Computed values

G0W0@ωB97X-D3(BJ)//ωB97X-D3(BJ) gives gaseous Pt(CO)3(py) (name: tricarbonyl(pyridine)platinum) (remark: not checked against measurements) a binding energy of occupied level 19 (counted from the highest, with levels of like energy grouped) of 21.1 eV, a binding energy of occupied level 20 (counted from the highest, with levels of like energy grouped) of 24.8 eV, a binding energy of occupied level 21 (counted from the highest, with levels of like energy grouped) of 25.8 eV, a binding energy of occupied level 22 (counted from the highest, with levels of like energy grouped) of 29.6 eV and a binding energy of occupied level 23 (counted from the highest, with levels of like energy grouped) of 34.4 eV.
G0W0@ωB97X-D3(BJ)//ωB97X-D3(BJ) predicts that gaseous SiF2(NEt2) (name: (diethylamido)difluorosilicon) (remark: not checked against measurements) has a binding energy of occupied level 19 (counted from the highest, with levels of like energy grouped) of 17.4 eV, a binding energy of occupied level 20 (counted from the highest, with levels of like energy grouped) of 17.5 eV, a binding energy of occupied level 21 (counted from the highest, with levels of like energy grouped) of 18.6 eV, a binding energy of occupied level 22 (counted from the highest, with levels of like energy grouped) of 20.1 eV, a binding energy of occupied level 23 (counted from the highest, with levels of like energy grouped) of 21.3 eV and a binding energy of occupied level 24 (counted from the highest, with levels of like energy grouped) of 23.5 eV.
G0W0@ωB97X-D3(BJ)//ωB97X-D3(BJ) gives gaseous RuCp(allyl)(CO) (name: (allyl)(carbonyl)(cyclopentadienyl)ruthenium) (remark: not checked against measurements) a binding energy of occupied level 19 (counted from the highest, with levels of like energy grouped) of 22.9 eV, a binding energy of occupied level 20 (counted from the highest, with levels of like energy grouped) of 24.8 eV, a binding energy of occupied level 21 (counted from the highest, with levels of like energy grouped) of 27.2 eV and a binding energy of occupied level 22 (counted from the highest, with levels of like energy grouped) of 33.6 eV.
G0W0@ωB97X-D3(BJ)//ωB97X-D3(BJ) gives gaseous Ru(dmae)2 (name: bis(2-dimethylaminoethoxo)ruthenium) (remark: not checked against measurements; a ground state's spin is unsure) a binding energy of occupied level 19 (counted from the highest, with levels of like energy grouped) of 13.2 eV, a binding energy of occupied level 20 (counted from the highest, with levels of like energy grouped) of 13.3 eV, a binding energy of occupied level 21 (counted from the highest, with levels of like energy grouped) of 13.4 eV, a binding energy of occupied level 22 (counted from the highest, with levels of like energy grouped) of 13.4 eV, a binding energy of occupied level 23 (counted from the highest, with levels of like energy grouped) of 14.1 eV and a binding energy of occupied level 24 (counted from the highest, with levels of like energy grouped) of 14.4 eV.
G0W0@ωB97X-D3(BJ)//ωB97X-D3(BJ) gives gaseous RhCl(PF3) (name: chloro(trifluorophosphine)rhodium) (remark: not checked against measurements; a ground state's spin is unsure) a binding energy of occupied level 19 (counted from the highest, with levels of like energy grouped) of 23.4 eV, a binding energy of occupied level 20 (counted from the highest, with levels of like energy grouped) of 39.2 eV and a binding energy of occupied level 21 (counted from the highest, with levels of like energy grouped) of 40.7 eV.
G0W0@ωB97X-D3(BJ)//ωB97X-D3(BJ) gives gaseous Ta(NEt2)2 (name: bis(diethylamido)tantalum) (remark: not checked against measurements) a binding energy of occupied level 19 (counted from the highest, with levels of like energy grouped) of 20.8 eV, a binding energy of occupied level 20 (counted from the highest, with levels of like energy grouped) of 22.8 eV, a binding energy of occupied level 21 (counted from the highest, with levels of like energy grouped) of 24.3 eV and a binding energy of occupied level 22 (counted from the highest, with levels of like energy grouped) of 27.3 eV.
G0W0@ωB97X-D3(BJ)//ωB97X-D3(BJ) predicts that gaseous B(NMe2)2 (name: bis(dimethylamido)boron) (remark: not checked against measurements) has a binding energy of occupied level 19 (counted from the highest, with levels of like energy grouped) of 28.2 eV.
G0W0@ωB97X-D3(BJ)//ωB97X-D3(BJ) gives gaseous Co(NMe2)2 (name: bis(dimethylamido)cobalt) (remark: not checked against measurements) a binding energy of occupied level 19 (counted from the highest, with levels of like energy grouped) of 14.8 eV, a binding energy of occupied level 20 (counted from the highest, with levels of like energy grouped) of 14.9 eV, a binding energy of occupied level 21 (counted from the highest, with levels of like energy grouped) of 15.0 eV, a binding energy of occupied level 22 (counted from the highest, with levels of like energy grouped) of 15.1 eV, a binding energy of occupied level 23 (counted from the highest, with levels of like energy grouped) of 15.4 eV and a binding energy of occupied level 24 (counted from the highest, with levels of like energy grouped) of 15.7 eV.